First-principles data

Within r2SCAN meta-GGA, fluorine at the Σ7 (321)[-111] symmetric tilt grain boundary in fcc rhodium (substituting on the most open Rh site, one solute atom per 0.81 nm²) (remark: this method missed its lab check) is found to have a segregation energy from a substitutional site in bulk Rh (negative if bound) of -1.40 eV.